Calculated properties

a 5-layer stack of WS2 in AbA BaB AcA BaB AbA stacking, sites lettered from the bottom, anions in capitals
functional: rev-vdW-DF2
remark: not checked against measurements; this method probably binds layers somewhat too strongly
interlayer binding energy per van der Waals gap: 22.71 meV Å⁻²

wurtzite-structure GaN containing 8.33 at.% beryllium and 8.33 at.% silicon relative to total cations, fully relaxed, one Ga₄₀Be₄Si₄N₄₈ SQS, lowest unconstrained polarization switching pathway found for 48 f.u.
functional: DFT-PBEsol
remark: not checked against measurements
ferroelectric switching barrier: 99.7 meV per formula unit

Ga-Zn-O in the amorphous phase (Ga:Zn at. ratio 1:1), O atom (bonded to 3 Ga; 3.05 Å from the defect) at an O vacancy (charge 0; the missing O was bonded to 2 Ga and 1 Zn; nearest metals Ga at 1.6 Å, Zn at 1.7 Å, Ga at 2.8 Å, Zn at 3.0 Å and Ga at 3.2 Å)
functional: LAK on r2SCAN geometries
remark: such values missed their lab check; a learned potential made the glass
¹⁷O quadrupolar coupling constant C_Q: 4.71 MHz

wurtzite GaN [P63mc], Fe on Ga's site next to a vacancy of N, net spin 5 μB at charge +3 and 4 μB at charge +2, in a metastable form at charge +3
functional: HISS
remark: such barriers missed their lab check, and real ones can be far lower
classical activation energy for hole capture at charge +2, from the CC diagram: 0.08 eV
Marcus-theory energy barrier to hole capture, initial charge +2: 0.08 eV

IrH(CO)₄···Cl pre-reaction complex for gas-phase abstraction leading to Ir(CO)₄ + HCl, in the doublet electronic state
functional: PW6B95-D3(BJ)//ωB97X-D3(BJ)
remark: not checked against measurements; strong spin-orbit coupling is left out
H_rel (298 K, separated reactants as zero): -95.5 kJ mol⁻¹

thermal ALD of TiAl on Al-terminated γ-TiAl(110) from TiI4, then Al(N(CH3)2)3, then H2, doses: 10 Pa for 2 s then 100 Pa for 10 s then 100 Pa for 10 s, with 5 s purges
functional: a mean-field microkinetic model on RPBE//rev-vdW-DF2 (worse than guessing on published processes)
remark: this model missed its lab check; saturation is unsure, as dense layers rebuild the surface; no growth of TiAl, with solid TiC favoured; that may be false, as this functional puts deposition too far uphill
net growth per cycle (GPC) of Al at 300 °C: -0.0084 atoms/nm²
net growth per cycle (GPC) of Ti at 300 °C: 0.00 atoms/nm²

loss of neutral BH₂ on electron ionization of gaseous BH₂(NiPr₂) to leave a rearranged NiPr₂⁺ cation and 2 free electrons
functional: B2GP-PLYP-D3(BJ)//ωB97X-D3(BJ)
remark: not checked against measurements
thermochemical threshold at 0 K: 10.10 eV

reaction AlH3(N(CH3)3)* → AlH3* + N(CH3)3* on Al-terminated RuAl(100) precovered with 1.9 chd per nm², 1.61 nm² cell, chd: 1,3-cyclohexadiene
functional: harmonic transition-state theory on optB88-vdW//rev-vdW-DF2
remark: the same calculation in rev-vdW-DF2 missed its lab check on clean surfaces' barriers; only an estimate, as no saddle converged; may be too fast, as any rise to the separated fragments isn't counted
lg(k_fwd/s⁻¹) at 200 °C: 4.4
lg(k_fwd/s⁻¹) at 300 °C: 6.2
lg(k_fwd/s⁻¹) at 400 °C: 7.4
log₁₀ of the reaction probability per gas-surface collision at 300 °C, without blocking by the layer: 0.0

Ti at the Σ3 (111)[1-10] symmetric tilt grain boundary (coherent twin) in fcc Al, substituting for Al, 7.24 solute atoms per nm²
functional: PBEsol + Landauer transport
remark: the same calculation in r2SCAN missed its lab check on pure metals' clean boundaries; the solute hardly binds there; the solute's site lies off the boundary plane; may not be converged
excess specific resistance relative to the clean boundary: 0.717 fΩ m²
specific resistance (resistance × area): 0.849 fΩ m²
mean probability of electron backscattering at the interface: 55.5 %
area-normalised Landauer conductance, G/A: 0.6545 ×10¹⁵ S/m²

Si(100)-(2×1), with one H on each dimer atom, band of the skeletal bend at C bonded to two C and O (mixed with the rock of CH3 bonded to C; antisymmetric Ir-O stretch of O bonded to C and Ir; the 2nd highest in wavenumber of 4 such; 6 modes per cell) at the reacting site after the step Si-H* + Ir(acac)3 → Si-Ir(acac)2* + Hacac, 1.2 nm² cell
functional: rev-vdW-DF2
remark: not checked against measurements; the product may have lower forms
out-of-plane IR intensity per cell: 1.5 km/mol

In-Zn-O in the amorphous phase (In:Zn at. ratio 1:5), O atom (neighbours Zn at 1.94 Å (which has 4 O), Zn at 2.02 Å (4 O), In at 2.11 Å (5 O), In at 2.31 Å (5 O); 2.4 Å from the defect) at an O vacancy (charge +2; the missing O was bonded to 2 In and 2 Zn; nearest metals Zn at 2.3 Å, Zn at 2.4 Å, In at 2.4 Å, In at 2.7 Å and Zn at 2.9 Å)
functional: r2SCAN with a full core hole
remark: such values missed their lab check; a learned potential made the glass
E_onset(with defect) − E_onset(without defect) for the same atom's O K-edge absorption: 0.04 eV
O K-edge XAS centroid shift vs. the same atom in the defect-free structure: -0.31 eV

amorphous 1:4:1 indium-gallium-zinc oxide, O atom (neighbours Ga at 1.93 Å (which has 5 O), In at 2.11 Å (6 O), In at 2.27 Å (6 O)), quenched, defect-free, sample ID 2, 1 eV broadening applied, energy calibrant: measured ZnO peak
functional: LAK with a full core hole on r2SCAN geometries
remark: such values missed their lab check; a learned potential made the glass
oxygen K-edge XAS onset (0.25 Mb cross-section threshold): 531.17 eV
spectral centroid Ec of the oxygen K-edge absorption in the range 528 to 548 eV: 538.49 eV
location of the 1st of 5 maxima in the O K-edge absorption cross-section: 532.7 eV
energy of the 2nd of 5 peaks in the O K-edge XANES: 534.1 eV
energy of the 3rd of 5 absorption maxima at the oxygen K edge: 538.6 eV
O K-edge XANES peak energy (peak 4 of 5): 543.1 eV